Calculated properties

near-interfacial O vacancy in the am-Al2O3/ZnO(11-20) heterostructure, 2.1 Å into the amorphous Al2O3 from interface 1, at a site bonded to 3 Al by DFT-HSE06 (remark: one site in one model; one charge is only metastable; not converged with the cell's size; a lower structure may be missing; this method missed its lab check) → (+2/0) charge transition level above the VBM of ZnO 3.88 eV, (+2/0) charge transition level below the CBM of ZnO -1.36 eV, E(+2/0) − EV, with EV of amorphous Al2O3 3.75 eV, (+2/0) charge transition level below the CBM of amorphous Al2O3 1.69 eV